Computed values

When Sc₆SiGeC₂ [Fm3̄m] (-0.8% (001) biaxial strain) is calculated with v2-sregTM, the mean density of states in a window of roughly ±0.2 eV centred on EF is 0.462 states/eV per atom.
When Mg2Ir3Zn3 [Amm2] is calculated with r2SCAN, the mean density of states in a window of roughly ±0.2 eV centred on EF is 0.476 states/eV per atom.
We ran r2SCAN on GeSb₂Se₂Te₂ [R3̄m] (+1% (101̄0) biaxial strain) and found that its mean density of states in a window of roughly ±0.2 eV centred on EF is 0.108 states/eV per atom, its elastic strain energy is 1.520 meV/atom and its average in-plane stress (σxx + σyy)/2 (tensile > 0) is 0.870 GPa.
We ran r2SCAN+rVV10 on ZrPd5As [P4/mmm] and found that its mean density of states in a window of roughly ±0.2 eV centred on EF is 0.352 states/eV per atom.